Calculated properties

We ran DFT (LDA) on trigonal AlSCl (space group P3m1) (uniaxially strained by +1% along [1-100]) and found that its lowest optical-branch frequency at the BZ center (negative for an imaginary mode) is 68.62 1/cm. When tetragonal KCoO2 (space group P4/nmm) is calculated with B3LYP (remark: not the ground state), the lowest optical-branch frequency at the BZ center (negative for an imaginary mode) is 104.0 1/cm. We ran PET-MAD-S 1.6 (machine-learned potential) on tetragonal K4TlF5 (space group I4) and found that its lowest optical-branch frequency at the BZ center (negative for an imaginary mode) is 53.82 1/cm. When rhombohedral ordered Mg0.5Cd0.5O (space group R-3m) is calculated with DFT-r2SCAN, the lowest optical-branch frequency at the BZ center (negative for an imaginary mode) is 161.7 1/cm, the average lattice thermal conductivity at 300 K is 8.955 W m⁻¹ K⁻¹, the lattice thermal conductivity perpendicular to the c axis at 300 K is 9.193 W m⁻¹ K⁻¹, the κ_ph ∥ c at 300 K is 8.477 W m⁻¹ K⁻¹ and the isotropic average of the lattice thermal conductivity tensor at 300 K in the absence of isotopic disorder is 9.217 W m⁻¹ K⁻¹. We ran r2SCAN+D4 on RbMgTlF4 (space group I4mm) (-2.4% biaxial strain in the (001) plane) and found that its lowest optical-branch frequency at the BZ center (negative for an imaginary mode) is 58.07 1/cm, its average high-frequency dielectric constant is 2.690, its directionally averaged long-wavelength refractive index is 1.640 and its birefringence Δn (n_e − n_o) is -0.066. We ran DFT-r2SCAN on tetragonal ordered In0.8Ga0.2P (space group I-4) (uniaxially strained by -4.5% along [100]) and found that its lowest optical-branch frequency at the BZ center (negative for an imaginary mode) is 79.67 1/cm. When orthorhombic SrCu2O3 (space group Pmmn) is calculated with DFT-r2SCAN, the lowest optical-branch frequency at the BZ center (negative for an imaginary mode) is 33.83 1/cm. When monoclinic SrZrGe2O7 (space group C2) is calculated with rigid-ion Morse (force field), the lowest optical-branch frequency at the BZ center (negative for an imaginary mode) is 34.65 1/cm.